Simulation summary

Within HSE06 on r2SCAN+rVV10 geometries, polar orthorhombic (Pca21) ZrO$_2$ with Lu on 6.25% of the cation sites and Nb on 6.25% of the cation sites (zero pressure, single Zr$_{28}$Lu$_2$Nb$_2$O$_{64}$ SQS realization, uniform (no nucleation or domain walls) switching via Pbcm with through-plane O displacement past the cations) (remark: not checked against measurements) is found to have a switching barrier of 157.1 meV per formula unit.
polar orthorhombic (Pca21) Hf0.5Zr0.5O2 with Ge on 6.25% of the cation sites ((001) film at -3% biaxial strain, one quasi-random Hf15Zr15Ge2O64 cell, uniform polarization reversal through the tetragonal structure) was studied in r2SCAN meta-GGA (remark: not checked against measurements), where its switching barrier equals 71.7 meV per formula unit, its energy of the reversed state relative to the start, with the dopants left in place equals 11.8 meV per formula unit and its spontaneous polarization (half the charge switched along c) equals 55.7 μC/cm².
charge-compensated Gd/Ti co-doped polar orthorhombic HfO$_2$ (Pca2_1) with Gd on 12.5% and Ti on 6.25% of cation sites and vacancies on 3.12% of O sites (stress-free, one SQS (Hf$_{26}$Gd$_4$Ti$_2$O$_{62}$), homogeneous switching, polar layers become spacers and spacers become polar) was studied in DFT-LDA (remark: not checked against measurements; the polar phase is strongly distorted), where its switching barrier equals 59.3 meV per formula unit, its energy of the reversed state relative to the start, with the dopants left in place equals 57.0 meV per formula unit and its spontaneous polarization (half the charge switched along c) equals 40.8 μC/cm².
Within r2SCAN meta-GGA, charge-compensated Al/Y co-doped polar orthorhombic ZrO$_2$ (Pca2_1) with Al on 3.12% and Y on 3.12% of cation sites and vacancies on 1.56% of O sites (stress-free, one SQS (Zr$_{30}$AlYO$_{63}$), homogeneous switching, polar layers become spacers and spacers become polar) (remark: not checked against measurements) is found to have a switching barrier of 24.6 meV per formula unit, an energy of the reversed state relative to the start, with the dopants left in place of 20.3 meV per formula unit and a spontaneous polarization (half the charge switched along c) of 41.9 μC/cm².